First-principles data

gaseous Cu(nacnac)(SMe2), name: (dimethyl sulfide)(N,N'-dimethyl-2,4-pentanediiminato)copper by binary-encounter-Bethe (BEB) theory on G0W0 levels//ωB97X-D3(BJ) (remark: not checked against measurements) => k_ion (Maxwellian electrons, k_BT = 2 eV) 2.4e-15 m³/s, k_ion (Maxwellian electrons, k_BT = 3 eV) 1.2e-14 m³/s, k_ion (Maxwellian electrons, k_BT = 5 eV) 6.2e-14 m³/s, k_ion (Maxwellian electrons, k_BT = 10 eV) 2.8e-13 m³/s